DFT results

With DFT (LDA), we obtain for WNb3Si3Ge in Pm a cell volume per atom of 15.6 Å^3/atom.

With DFT-PBEsol, we obtain for Mg2YSbO6 in R-3 (on the lattice of Mg2BiSbO6) a frequency of the lowest Γ-point optical mode (negative values denote imaginary frequencies) of 143.0 cm-1, an orientationally averaged electronic relative permittivity εr,∞ of 3.663, a n∞ (orientational average) of 1.914 and a refractive index difference ne − no of 0.012.